Computed values

| Formula | Symmetry | Case | Functional | Result |
|---|---|---|---|---|
| NaBa2SbO | P4/mmm, tetragonal | - | MACE-MPA-0+D3(BJ) (machine-learned potential) | lowest optical-branch frequency at the BZ center (negative for an imaginary mode) 40.41 cm^-1 |
| VRuCoSi3 | R3m, rhombohedral | external pressure of 3 GPa | PBEsol | lowest optical-branch frequency at the BZ center (negative for an imaginary mode) 154.1 cm^-1 |
| AgAlSe2 | P3m1, trigonal | +1% uniaxial strain parallel to [1-100] | r²SCAN | lowest optical-branch frequency at the BZ center (negative for an imaginary mode) 39.95 cm^-1 |
| BaK2HfSe3S | P1, triclinic | - | r²SCAN | lowest optical-branch frequency at the BZ center (negative for an imaginary mode) 35.16 cm^-1; average high-frequency dielectric constant 4.049; direction-averaged n(0) 2.012 |
| MoS2 | P-6m2 | - | rVV10 | lowest optical-branch frequency at the BZ center (negative for an imaginary mode) 264.7 cm^-1 |
| Ti3C2As | P63/mmc | - | PBEsol | lowest optical-branch frequency at the BZ center (negative for an imaginary mode) 98.48 cm^-1; basal-plane ρ_e-ph at 300 K 43.41 micro-ohm cm; 300 K lattice-scattering resistivity along c 31.66 micro-ohm cm; electron-phonon mass enhancement parameter λ 0.675; electron mean free path at 300 K 3.486 nm |
| stannite Cu2CdGeSe4 | I-42m, tetragonal | +1.6% [100] uniaxial strain, lateral dimensions fixed | PBEsol | lowest optical-branch frequency at the BZ center (negative for an imaginary mode) 45.66 cm^-1 |
| Ti3Ta2NbC6 | P-3m1, trigonal | - | PBEsol | lowest optical-branch frequency at the BZ center (negative for an imaginary mode) 81.92 cm^-1; basal-plane ρ_e-ph at 300 K 15.89 micro-ohm cm; 300 K lattice-scattering resistivity along c 16.41 micro-ohm cm; electron-phonon mass enhancement parameter λ 0.491; electron mean free path at 300 K 6.689 nm |